crystal & space group & system & functional & remark & WF [eV] & experiment \\
\hline
(101̄1) Au₃Sb₂ surface & P3̄m1, no. 164 & 9.5 Å film & GGA-PBEsol & - & 4.40 & - \\
(001) Nb₂V₂C₃ surface & C2/m, no. 12 & 14.9 Å film & GGA-PBEsol & - & 3.83 & - \\
(112̄0) Ru₂Ir₂CuAl₃ surface & R3̄m, no. 166 & 10.5 Å film & GGA-PBEsol & - & 4.95 & - \\
(010) ScPdAu₄ surface & C2/m, no. 12 & 4.3 Å film & HSE & - & 4.96 & - \\
(010) Pd₂AsTe surface & P2₁/c, no. 14 & 9.7 Å film & r²SCAN & - & 5.00 & - \\
Ti₂PtNi₂ & - & slab model of the (100) surface, about 10 Å thick (on the ordered crystal's own axes), with Co for the outermost Ni & r²SCAN & - & 4.00 & - \\
(100) ZrPd₂Zn₂ surface & P4/mbm, no. 127 & 11.0 Å film & r²SCAN & - & 4.47 & - \\
(001) Ru₄Ni surface & Immm, no. 71 & 19.6 Å film & vdW-DF-cx & - & 4.23 & - \\
Ta₅Sn & - & slab model of the (010) surface, about 14 Å thick ({110} on the underlying cubic axes), with V for the outermost Ta & GGA-PBEsol & doubtful & 4.41 & - \\
Hf2TaSe6 & C2/m & sheet, 2 layers & HSE06+D3(BJ) & doubtful & 4.96 & - \\
(100) SrIn₂Bi surface & Pmmn, no. 59 & 9.7 Å film & GGA-PBEsol & - & 3.47 & - \\
Sr3In4Ge2 & C2/m & (010) surface, 9.2 Å film & BEEF-vdW & - & 3.86 & - \\
(111) Cu3Au-type TiIr₃ surface & - & 11.1 Å film & r²SCAN & - & 5.05 & - \\
(111) Cu₃Sn surface & Pm3̄m, no. 221 & 11.0 Å film & r²SCAN & - & 4.53 & - \\
Zr₂Nb & - & slab model of the (100) surface, about 8 Å thick, with Mo for the outermost Nb & HSE & - & 3.33 & - \\
ZrAu2 & I4/mmm & (100) surface, 8.9 Å film & r2SCAN+SOC & - & 4.17 & - \\
(010) SrCa₃Zn surface & Cm, no. 8 & 6.2 Å film & r²SCAN & - & 2.79 & - \\
(110) L10 CoNi surface & - & 8.6 Å film & r²SCAN & - & 4.68 & - \\
FeCo5Al4 & - & (110) film, about 8 Å thick, with Sn for the outermost Al & HSE & doubtful & 4.25 & - \\
(101̄1) Bi surface & P6₃/mmc, no. 194 & 7.7 Å film & DFT-LDA & - & 4.53 & Bi (R-3m): work function = 4.4 eV (average of many determinations) \\
(100) Ag₅Cu₂ surface & C2/m, no. 12 & 14.2 Å film & r²SCAN & - & 4.25 & - \\
Ti2WCu4Al & P21/m & (010) surface, 8.3 Å film & rev-vdW-DF2 & - & 4.09 & - \\
(112̄0) YbPt₂B surface & P6₂22, no. 180 & 3.6 Å film & v2-sregTM & doubtful & 3.74 & - \\
(112̄0) MoAlN₂ surface & P3m1, no. 156 & 9.0 Å film & r²SCAN & - & 3.70 & - \\